formula; space group; system; theory; remark; result
(001)-oriented CaCo4Sn6 surface; I-42m; 9.3 Å thick film; DFT-PBEsol; -; density of states within about 0.2 eV of the Fermi level 0.470 states/eV per atom
Ta3PbS6; P63/mcm; neutral point defect V_Ta (site 2 of 2), 40-atom host supercell; DFT-HSE06; -; density of states within about 0.4 eV of the Fermi level 0.254 states/eV per atom
Pd13B2; P-1; point defect C_B, on 1 of 4 sublattice sites; PET-OMat-S (machine-learned potential); -; substitution energy 1.53 eV
BaPd6Ge4; P-6m2; neutral Ge vacancy (10-fold site), 33-atom cell; DFT-HSE06; -; density of states within about 0.4 eV of the Fermi level 0.324 states/eV per atom
Ag2In2GeO6; C2/m; neutral point defect V_In, 33-atom host supercell; v2-sregTM; doubtful: the moment doesn't fit the electron count, so bands are partly filled on this k-mesh; "net spin moment of the cell 1.185 μB; largest spin moment on one atom 0.195 μB"
(100)-oriented WNi3 surface; I4/mmm; 8.9 Å thick film; DFT-HSE06; -; work function 4.92 eV
zinc-blende GaSb; F-43m; point defect Te_Ga, on 1 of 16 sublattice sites; DFT-r2SCAN; -; "lattice constant a 6.208 Å; mean distance from the doped site to its 4 nearest neighbours 3.001 Å; change in volume per atom 3.868 %"
ScTe2; Immm; (100) surface, 11.7 Å film; DFT-PBEsol; -; surface energy 0.77 J/m²
(010)-oriented Ir2MnTe6 surface; C2/m; 5.9 Å thick film; DFT-r2SCAN; -; "density of states within about 0.2 eV of the Fermi level 0.364 states/eV per atom; spin polarisation near the Fermi level 16.90 %; largest spin moment on one atom 4.178 μB"
Ti3TaC; C2/m; -; r2SCAN+rVV10; -; density of states within about 0.4 eV of the Fermi level 0.877 states/eV per atom
Fr2AgAuCl6; I4/mmm; neutral point defect V_Cl (next to 1 Ag), 30-atom host supercell; DFT-PBEsol; doubtful; "net spin moment of the cell 0.098 μB; largest spin moment on one atom 0.034 μB"
BaLa2Co; P-3m1; -; PET-OMat-S (machine-learned potential); -; "shear modulus (Hill average) 9.76 GPa; Young's modulus (Hill average) 24.97 GPa; elastic constant C11 39.04 GPa; elastic constant C12 16.33 GPa; elastic constant C13 9.43 GPa; elastic constant C33 26.50 GPa"
Ti2WMn3; P4/mmm; neutral Mn-on-Ti antisite, 24-atom cell, from the pure elements; DFT-PBEsol; -; formation energy 0.89 eV
Sc4AgZn5; P4/mmm; -; DFT-r2SCAN; -; density of states within about 0.4 eV of the Fermi level 0.602 states/eV per atom
BaMg6Zn4; P-6m2; neutral point defect V_Zn (8-fold site), 33-atom host supercell; DFT-HSE06; -; density of states within about 0.4 eV of the Fermi level 0.367 states/eV per atom
BaVS2O8; R-3; neutral point defect v_S, 36-atom host supercell; TASK; -; "net spin moment of the cell 3.001 μB; largest spin moment on one atom 1.210 μB"
Ga8N7P; Cm; neutral point defect V_Ga (site 2 of 6), 32-atom host supercell; DFT-r2SCAN; -; "net spin moment of the cell 1 μB; largest spin moment on one atom 0.251 μB"
SnGe7Se8; Pm; point defect In_Ge (site 5 of 7), on 1 of 14 sublattice sites; DFT-r2SCAN; -; "calculated widest gap near the Fermi level 0.794 eV; calculated gap between filled and empty levels 0.000 eV"
Au3Ag3Al2; P-62m; neutral point defect O_i, 24-atom host supercell; r2SCAN+D4; -; density of states within about 0.4 eV of the Fermi level 0.188 states/eV per atom
Ba2Al; I4/mmm; point defect Pb_Al, on 1 of 9 sublattice sites; SOGGA11; doubtful: it relaxed to a cell whose proportions differ from the given one's by over 8%; density of states within about 0.4 eV of the Fermi level 0.982 states/eV per atom
CeNi2P2; I4/mmm; (100) surface, 3.9 Å film; DFT-PBEsol; -; surface energy 1.74 J/m²
(10-10)-oriented Sc3Pt2Ga3 surface; P-62m; 18.3 Å thick film; DFT-HSE06; -; calculated band gap 0.00 eV
Mg4Zn4S7Se; Pm; neutral point defect V_Zn (site 4 of 4), 32-atom simulation cell, with respect to the elemental phases; SCAN+rVV10; doubtful: it includes the strain energy of another functional's geometry; formation energy 4.24 eV
Sc3CoIn3Ge2; P-62m; (10-10) surface, 18.2 Å film; DFT-r2SCAN; -; density of states within about 0.2 eV of the Fermi level 0.366 states/eV per atom
(110)-oriented BaHg2 surface; Imma; 6.5 Å thick film; BEEF-vdW; doubtful: it includes the strain energy of another functional's geometry; surface energy 0.44 J/m²
Mo5Ag; P2/m; (100) surface, 10.7 Å film; HISS; -; work function 3.81 eV
(100)-oriented Pb4GeTe5 surface; I4; 15.0 Å thick film; r2SCAN+rVV10; -; calculated band gap 1.12 eV
MgNi2AsO6; R3; point defect Te_As, on 1 of 4 sublattice sites; AM05; -; "density of states within about 0.4 eV of the Fermi level 0.299 states/eV per atom; spin polarisation near the Fermi level 44.64 %; net spin moment of the cell 13.12 μB; largest spin moment on one atom 1.427 μB"
Ru2NiGeSi2; P4/mmm; -; DFT-PBEsol; -; lowest optical phonon at the zone centre (negative if imaginary) 102.6 cm⁻¹
(11-20)-oriented Zr4AlC2Sb surface; P-6m2; 6.7 Å thick film; DFT-r2SCAN; -; "mean distance to the nearest neighbour 2.341 Å; distance between the film's outermost nuclei 5.805 Å; shortest distance between two atoms 2.148 Å"
La5Pt2Sn; Fmmm; neutral Sn-on-Pt antisite (site 2 of 2), 32-atom cell; DFT-HSE06; -; density of states within about 0.4 eV of the Fermi level 0.774 states/eV per atom
ZrPdAs; P63/mmc; point defect Ag_Pd, on 1 of 12 sublattice sites; MACE-MPA-0 (machine-learned potential); -; substitution energy 1.59 eV